Crystal & Case & Theory & Remark & Result \\
\hline
InGaZnO$_4$ (amorphous, low density, 5.53 g/cm³) & O atom (bonded to 1 In, 1 Ga and 1 Zn; 3.28 Å from the defect) at an O vacancy holding two H (charge +2; as one H on metal and a hydroxyl; the missing O was bonded to 3 In and 1 Ga; nearest metals Ga at 1.9 Å, In at 2.3 Å, In at 2.4 Å, In at 2.6 Å and In at 3.5 Å) & LAK on r2SCAN geometries & such values missed their lab check; a learned potential made the glass; includes a lasting rearrangement of the glass & electric quadrupole coupling constant C_Q of the O-17 nucleus 3.69 MHz \\
the gas-phase dissociative ionization e⁻ + HfI(NMe2)3 → Hf(NMe2)3⁺ + I + 2 e⁻ & - & r2SCAN-D4//ωB97X-D3(BJ) & not checked against measurements & minimum energy thermochemically required for the reaction at 0 K 9.49 eV \\
low quartz (SiO$_2$) & native oxygen interstitial, net spin 1 μB at charge +1 and 0 μB at charge 0, in a metastable form at charge +1 & DFT-HSE06 & from an extrapolated curve; such barriers missed their lab check, and real ones can be far lower & classical hole-capture energy barrier from the crossing of the configuration-coordinate curves, initial charge 0 0.05 eV; Marcus activation energy for hole capture by the defect in charge state 0 0.06 eV \\
(Be, H) co-doped anatase TiO$_2$ (1 Be_Ti + 2 H_i in 16 f.u.) & lowest arrangement found, stress-free, space group P1, the ideal anatase cell's axes a ≤ b & PBEsol on r2SCAN+rVV10 geometries & this method missed its lab check & high-frequency dielectric constant along a 6.51; high-frequency dielectric constant along b 6.56; optical dielectric constant along the c axis 5.88 \\